First-principles data

[DFT-PBE] Si3AsP2, two-dimensional structure: mean nearest-neighbour distance = 2.307 Å, thickness d from the bottommost to the topmost atom = 4.838 Å, lattice constant a = 3.590 Å, lattice constant b = 20.80 Å, average distance between P and its 3 nearest neighbours = 2.296 Å, average distance between As and its 3 nearest neighbours = 2.394 Å
[DFT-PBEsol] α-V2O5 (space group Pmmn), (010) surface, 11.5 Å film: mean nearest-neighbour distance = 1.691 Å, height difference between the highest and lowest nuclei in the film = 10.14 Å, minimum nearest-neighbour distance = 1.578 Å
[DFT (LDA)] Mn3Ga (space group P63/mmc), (0001) surface, 8.1 Å film: mean nearest-neighbour distance = 2.354 Å, height difference between the highest and lowest nuclei in the film = 6.640 Å, minimum nearest-neighbour distance = 2.273 Å
[DFT-PBEsol] 2H-gallium(III) arsenide, (11-20)-oriented surface, 8.0 Å thin film: mean nearest-neighbour distance = 2.437 Å, height difference between the highest and lowest nuclei in the film = 6.465 Å, minimum nearest-neighbour distance = 2.419 Å
[DFT-PBE] orthorhombic Mn2HgS3 (manganese mercury sulfide) (space group Imm2), (100)-oriented surface, 6.1 Å thin film: mean nearest-neighbour distance = 2.389 Å, height difference between the highest and lowest nuclei in the film = 4.537 Å, minimum nearest-neighbour distance = 2.335 Å
[DFT-PBEsol] InBP2 (space group R3m), (11-20) surface, 7.3 Å film: mean nearest-neighbour distance = 2.082 Å, height difference between the highest and lowest nuclei in the film = 6.532 Å, minimum nearest-neighbour distance = 1.916 Å
[DFT-PBEsol] monoclinic intermetallic Ru2PtNi (space group Cm), (010)-oriented surface, 6.6 Å thin film: mean nearest-neighbour distance = 2.506 Å, height difference between the highest and lowest nuclei in the film = 5.226 Å, minimum nearest-neighbour distance = 2.434 Å
[DFT-PBEsol] hexagonal intermetallic WRh3 (space group P63/mmc), (0001)-oriented surface, 8.7 Å thin film: mean nearest-neighbour distance = 2.582 Å, height difference between the highest and lowest nuclei in the film = 6.479 Å, minimum nearest-neighbour distance = 2.573 Å
[DFT-PBE] rhombohedral InAlS3 (indium aluminum sulfide) (space group R-3), (10-10)-oriented surface, 3.7 Å thin film: mean nearest-neighbour distance = 2.348 Å, height difference between the highest and lowest nuclei in the film = 2.647 Å, minimum nearest-neighbour distance = 2.255 Å
[DFT-PBE] Ruddlesden–Popper caesium tetrachlorocadmate (space group I4/mmm), (100)-oriented surface, 8.1 Å thin film: mean nearest-neighbour distance = 2.863 Å, height difference between the highest and lowest nuclei in the film = 5.723 Å, minimum nearest-neighbour distance = 2.548 Å
[DFT-PBE] tetragonal Co2NiSi6 (cobalt nickel silicide) (space group I4/mmm), (100)-oriented surface, 7.6 Å thin film: mean nearest-neighbour distance = 2.314 Å, height difference between the highest and lowest nuclei in the film = 6.027 Å, minimum nearest-neighbour distance = 2.264 Å
[DFT-PBE] titanium mononitride (TiN), (001)-oriented surface, 8.5 Å thin film: mean nearest-neighbour distance = 2.043 Å, height difference between the highest and lowest nuclei in the film = 6.452 Å, minimum nearest-neighbour distance = 1.967 Å
[DFT-PBEsol] stannite copper cadmium germanium selenide, (100)-oriented surface, 11.5 Å thin film: mean nearest-neighbour distance = 2.359 Å, height difference between the highest and lowest nuclei in the film = 11.58 Å, minimum nearest-neighbour distance = 2.240 Å
[DFT-PBEsol] rhombohedral PbSiGe2 (space group R3m), (11-20)-oriented surface, 8.3 Å thin film: mean nearest-neighbour distance = 2.489 Å, height difference between the highest and lowest nuclei in the film = 7.571 Å, minimum nearest-neighbour distance = 2.407 Å
[PBE+D3(BJ)] InGaSSe (space group P3m1), sheet, 4 layers: mean nearest-neighbour distance = 2.509 Å, thickness d from the bottommost to the topmost atom = 29.27 Å, mean spacing of neighbouring layers = 8.040 Å
[DFT-PBE] orthorhombic ordered Zr0.5Ti0.5Si (space group Pmc21), (010)-oriented surface, 15.5 Å thin film: mean nearest-neighbour distance = 2.535 Å, height difference between the highest and lowest nuclei in the film = 14.51 Å, minimum nearest-neighbour distance = 2.391 Å
[rev-vdW-DF2] tetragonal Fe2PCl (space group P4mm), two-dimensional structure, 3L: mean nearest-neighbour distance = 2.317 Å, thickness d from the bottommost to the topmost atom = 14.61 Å, mean spacing of neighbouring layers = 5.696 Å
[DFT-PBEsol] orthorhombic ordered PdGe0.5Si0.5 (space group Pmn21), (100)-oriented surface, 5.1 Å thin film: mean nearest-neighbour distance = 2.408 Å, height difference between the highest and lowest nuclei in the film = 3.317 Å, minimum nearest-neighbour distance = 2.368 Å
[DFT-PBEsol] TiRhCoAl (space group P4mm), (110) surface, 4.2 Å film: mean nearest-neighbour distance = 2.422 Å, height difference between the highest and lowest nuclei in the film = 2.381 Å, minimum nearest-neighbour distance = 2.345 Å
[DFT (r2SCAN)] B2 YIr (space group Pm-3m), (110) surface, 9.6 Å film: mean nearest-neighbour distance = 2.880 Å, height difference between the highest and lowest nuclei in the film = 7.376 Å, minimum nearest-neighbour distance = 2.823 Å
[DFT-PBEsol] palladium (Pd), (111)-oriented surface, 9.0 Å thin film: mean nearest-neighbour distance = 2.733 Å, height difference between the highest and lowest nuclei in the film = 6.713 Å, minimum nearest-neighbour distance = 2.728 Å
[DFT-PBE] Pt2TeS3, sheet: mean nearest-neighbour distance = 2.448 Å, thickness d from the bottommost to the topmost atom = 3.348 Å, lattice constant a = 7.312 Å, average distance between Te and its 3 nearest neighbours = 2.694 Å, average distance between S and its 3 nearest neighbours = 2.405 Å
[DFT-PBE] L12 Zr3Al, (111)-oriented surface, 10.1 Å thin film: mean nearest-neighbour distance = 3.012 Å, height difference between the highest and lowest nuclei in the film = 7.548 Å, minimum nearest-neighbour distance = 2.980 Å
[DFT-PBEsol] Rh, (0001) film, about 11 Å thick, with Pd for the outermost Rh: mean nearest-neighbour distance = 2.666 Å, thickness d from the bottommost to the topmost atom = 8.752 Å, separation between a replacement atom and the closest atom in the rest of the thin film = 2.724 Å
[DFT-PBE] Nb4CNS2 (space group P-3m1), (11-20) surface, 6.6 Å film: mean nearest-neighbour distance = 2.224 Å, height difference between the highest and lowest nuclei in the film = 5.473 Å, minimum nearest-neighbour distance = 2.053 Å
[DFT-PBEsol] monoclinic ordered Zr0.5Ti0.5O2 (space group C2/m), (001)-oriented surface, 14.5 Å thin film: mean nearest-neighbour distance = 1.932 Å, height difference between the highest and lowest nuclei in the film = 13.07 Å, minimum nearest-neighbour distance = 1.806 Å
[DFT (r2SCAN)] marcasite-type osmium diphosphide, (010)-oriented surface, 11.8 Å thin film: mean nearest-neighbour distance = 2.254 Å, height difference between the highest and lowest nuclei in the film = 10.45 Å, minimum nearest-neighbour distance = 2.210 Å
[DFT (LDA)] GeTe, (100) film, about 12 Å thick, with Sn for the outermost Ge: mean nearest-neighbour distance = 2.877 Å, thickness d from the bottommost to the topmost atom = 8.954 Å, separation between a replacement atom and the closest atom in the rest of the thin film = 2.904 Å
[DFT-PBEsol] rhombohedral ordered W0.8Mo0.2 (space group R-3m), (0001)-oriented surface, 18.2 Å thin film: mean nearest-neighbour distance = 2.644 Å, height difference between the highest and lowest nuclei in the film = 16.76 Å, minimum nearest-neighbour distance = 2.480 Å
[DFT-PBEsol] beta-antimony(III,V) oxide, (001)-oriented surface, 9.2 Å thin film: mean nearest-neighbour distance = 1.968 Å, height difference between the highest and lowest nuclei in the film = 8.608 Å, minimum nearest-neighbour distance = 1.918 Å
[DFT-PBE] tetragonal LaPtGe (lanthanum platinum germanide) (space group I41md), (110)-oriented surface, 4.6 Å thin film: mean nearest-neighbour distance = 2.592 Å, height difference between the highest and lowest nuclei in the film = 2.962 Å, minimum nearest-neighbour distance = 2.416 Å
[DFT-PBE] orthorhombic intermetallic NbV (space group Cmmm), (100)-oriented surface, 4.8 Å thin film: mean nearest-neighbour distance = 2.557 Å, height difference between the highest and lowest nuclei in the film = 2.950 Å, minimum nearest-neighbour distance = 2.514 Å